Computed values

r²SCAN run on NaB3C2N2 (P-6) finished: magnetic moment = 0.0 μB per atom
r²SCAN run on Mg2Ti5N8 (C2/m) finished: magnetic moment = 0.0 μB per atom